Simulation summary

Compound  Space group  Theory  Average distance between Si and its 2 nearest neighbours [angstrom]
Si2COS  Cc  GGA-PBE  1.728